DFT results

gas-phase ion-pair formation e⁻ + AlHMe2 → AlMe2⁺ + H⁻ + e⁻ by ωB97M-V//ωB97X-D3(BJ) (remark: not checked against measurements) -> reaction threshold energy from thermochemistry at 0 K 8.92 eV
gas-phase reaction GaMe2(acac) → GaMe2 + acac, acac: acetylacetonato by a collision-limit estimate on CCSD(T)//PBE0-D3(BJ) (remark: not checked against measurements) -> log10(k∞,max/s⁻¹) at 200 °C -30.1, log10(k∞,max/s⁻¹) at 300 °C -21.2, log10(k∞,max/s⁻¹) at 400 °C -15.0
step from cyclo[C(C)CHCHCHCH]* and O* (initial state) to cyclo[C(C)CCHCHCH]* and OH* (final state) on the Ru(0001) facet by optB88-vdW//rev-vdW-DF2 (remark: the same calculation in rev-vdW-DF2 missed its lab check) -> barrier height from the separately adsorbed reactants 1.89 eV
anatase TiO₂ supercell of 8 formula units with 1 Ti replaced by Nd and 1 H added interstitially, space group P1, fully optimized lattice, most stable atomic arrangement found, axes referred to ideal anatase with a ≤ b by r2SCAN+rVV10 (remark: not checked against measurements; includes local shifts around the defects) -> average Ti polar off-centering along a 0.039 Å, average Ti polar off-centering along b 0.031 Å, c component of the average Ti polar displacement 0.053 Å